First-principles data

r2SCAN meta-GGA predicts that hexagonal YbGa2 (P6_3/mmc, No. 194) has a Ga 4p PDOS per atom integrated over occupied states of 2.0 and a centroid of the occupied Ga 4p PDOS (E_F = 0) of -3.08 eV.
r2SCAN meta-GGA predicts that tetragonal La2Rh3IrGa4 (P-4m2, No. 115) has an Ir 5d PDOS per atom integrated over occupied states of 8.0, a centroid of the occupied Ir 5d PDOS (E_F = 0) of -2.72 eV, a Ga 4s PDOS per atom integrated over occupied states of 1.1, a centroid of the occupied Ga 4s PDOS (E_F = 0) of -7.00 eV, a Ga 4p PDOS per atom integrated over occupied states of 2.1 and a centroid of the occupied Ga 4p PDOS (E_F = 0) of -2.91 eV.
r2SCAN meta-GGA gives orthorhombic Ti3PtO (Cmcm, No. 63) a Ti 3d PDOS per atom integrated over occupied states of 2.8, a centroid of the occupied Ti 3d PDOS (E_F = 0) of -2.16 eV, a Pt 5d PDOS per atom integrated over occupied states of 8.8, a centroid of the occupied Pt 5d PDOS (E_F = 0) of -4.39 eV, an O 2p PDOS per atom integrated over occupied states of 4.9 and a centroid of the occupied O 2p PDOS (E_F = 0) of -7.73 eV.
r²SCAN+rVV10 gives monoclinic C5H7ClN2O3S (P2_1/c, No. 14) a N 2p PDOS per atom integrated over occupied states of 3.9, a centroid of the occupied N 2p PDOS (E_VBM = 0) of -4.97 eV, a S 3p PDOS per atom integrated over occupied states of 1.5, a centroid of the occupied S 3p PDOS (E_VBM = 0) of -6.16 eV, a Cl 3p PDOS per atom integrated over occupied states of 5.0 and a centroid of the occupied Cl 3p PDOS (E_VBM = 0) of -2.49 eV.
r2SCAN meta-GGA gives cubic LiIn2GaF6 (Fm-3m, No. 225) an In 5s PDOS per atom integrated over occupied states of 1.8, a centroid of the occupied In 5s PDOS (E_VBM = 0) of -1.31 eV, an In 5p PDOS per atom integrated over occupied states of 0.5, a centroid of the occupied In 5p PDOS (E_VBM = 0) of -4.75 eV, a Ga 4s PDOS per atom integrated over occupied states of 0.4 and a centroid of the occupied Ga 4s PDOS (E_VBM = 0) of -7.88 eV.
r2SCAN meta-GGA predicts that tetragonal U2SbO2 (I4/mmm, No. 139) has a U 6d PDOS per atom integrated over occupied states of 1.8, a centroid of the occupied U 6d PDOS (E_F = 0) of -4.68 eV, a U 5f PDOS per atom integrated over occupied states of 3.0, a centroid of the occupied U 5f PDOS (E_F = 0) of -0.92 eV, a Sb 5s PDOS per atom integrated over occupied states of 1.5 and a centroid of the occupied Sb 5s PDOS (E_F = 0) of -9.21 eV.
r²SCAN+rVV10 gives triclinic C20H16Cl2O4S2 (P-1, No. 2) a S 3p PDOS per atom integrated over occupied states of 1.8, a centroid of the occupied S 3p PDOS (E_VBM = 0) of -6.87 eV, a Cl 3p PDOS per atom integrated over occupied states of 5.1 and a centroid of the occupied Cl 3p PDOS (E_VBM = 0) of -2.85 eV.
r²SCAN+rVV10 predicts that Tl2PbHgO2 (P21/m) has a Pb 6p PDOS per atom integrated over occupied states of 1.3, a centroid of the occupied Pb 6p PDOS (E_VBM = 0) of -3.14 eV, a Hg 5d PDOS per atom integrated over occupied states of 10, a centroid of the occupied Hg 5d PDOS (E_VBM = 0) of -6.70 eV, an O 2p PDOS per atom integrated over occupied states of 4.9 and a centroid of the occupied O 2p PDOS (E_VBM = 0) of -2.84 eV.